Simulation summary

[HSE12] AgCu₃ (P4/mmm), (110)-oriented surface, 5.7 Å thick film (remark: doubtful: it includes the strain energy of another functional's geometry): specific surface energy = 1.17 J m⁻²